| Crystal | Space group | Theory | Remark | Formation energy per atom [eV atom⁻¹] | measured |
|---|---|---|---|---|---|
| Co2ZnGe | P4/mmm | DFT (PBEsol) | - | -0.17 | - |
| Cd₂SnPbPAs₃ | P1 | SevenNet-0 (machine-learned potential) | - | -0.05 | - |
| V₂Mn₃CoSi₂ | R3m | r2SCAN meta-GGA | - | -0.44 | - |
| MnNi₅ | Cmmm | r2SCAN meta-GGA | - | -0.13 | - |
| LiTaO₂ | P6₃/mmc | r2SCAN meta-GGA | - | -2.62 | - |
| IrRhSn | Pnma | DFT-LDA | doubtful: it includes the strain energy of another functional's geometry | -0.18 | - |
| Zr4SnC2Sb | P-6m2 | PET-OMat-S (machine-learned potential) | - | -0.84 | - |
| SrMg₂SnSi | I4mm | r2SCAN meta-GGA | - | -0.43 | - |
| AgAl₃ | Pmmn | PET-OMAD-S (machine-learned potential) | - | -0.04 | - |
| W4Mo3C7 | P-6m2 | r2SCAN+SOC | - | -0.21 | - |
| ordered Sc₀.₅In₀.₅N | P3m1 | HSE06 hybrid DFT | - | -0.88 | - |
| MgGa | P6̄m2 | vdW-DF2 | doubtful: it includes the strain energy of another functional's geometry | -0.04 | MgGa (I41/a): formation enthalpy -21.07 kJ/mol (derived from measured fusion and liquid mixing enthalpies, fusion and mixing calorimetry) |
| RuNi | P3m1 | HSE06 hybrid DFT | doubtful: it includes the strain energy of another functional's geometry | 0.25 | - |
| CdBiO₃ | R3 | TM | - | -1.15 | - |
| PdAu7 | Fm-3m | HSE06 hybrid DFT | - | -0.06 | - |
| Heusler HfPd₂Sn | - | HSE06 hybrid DFT | doubtful: it includes the strain energy of another functional's geometry | -0.89 | - |
| YScO₂ | R3̄m | r2SCAN+D3(BJ)-ATM | doubtful: it includes the strain energy of another functional's geometry | -3.21 | - |
| Ni₅Cu₆ | C2/m | HSE06 hybrid DFT | doubtful: it includes the strain energy of another functional's geometry | 0.14 | - |
| ordered YTa₁.₅Nb₀.₅Ge₂ | C222 | DFT (PBEsol) | doubtful: it relaxed to a cell whose proportions differ from the given one's by over 8% | -0.60 | - |
| Co₅Pd | P4/mmm | DFT (PBEsol) | - | 0.06 | - |
| Cu₂RhSe₄ | P2/m | PET-OMat-S (machine-learned potential) | - | -0.26 | - |
| Tl₃InCu₂Cl₄Br₄ | Amm2 | r2SCAN meta-GGA | doubtful: it includes the strain energy of another functional's geometry | -0.88 | - |
| ordered Hg₀.₅Mg₀.₅Se | I4̄2d | DFT-LDA | doubtful: it includes the strain energy of another functional's geometry | -0.71 | - |
| CaPt6B2 | P6/mmm | HSE06 hybrid DFT | doubtful: it includes the strain energy of another functional's geometry | -0.69 | - |